First-principles data

A neutral vacant N site in ScTaN2 (space group P6_3/mmc, hexagonal) (32-atom cell) was studied in GGA-PBE, where its mean outward displacement of first-shell atoms from the defect site equals 0.027 Å and its greatest distance moved by any host atom equals 0.037 Å.